Calculated properties

PBEsol+D3(BJ) predicts that AuInS₂ (space group P-4m2, tetragonal) has an enthalpy of formation of -0.33 eV atom⁻¹.